Calculated properties

* monoclinic InNb2O6 (space group C2/m, #12): r2SCAN meta-GGA (remark: has imaginary modes) most imaginary phonon frequency -370 cm-1